Simulation summary

α-GaN, complex formed by N-site P and N-site P, charge +1, spin 1/2, about Cs symmetry, nucleus: Ga with 3 N at 1.92 Å and 1 P at 2.29 Å, 2.29 Å from the atom with the most spin, mean of 2 alike
functional: PBEsol on HSE06 geometries
remark: this charge is never the stable one; the isotropic part lacks core polarization
⁶⁹Ga isotropic hyperfine coupling: 57.3 MHz
⁶⁹Ga anisotropic hyperfine parameter b (A∥ = a + 2b): 20.7 MHz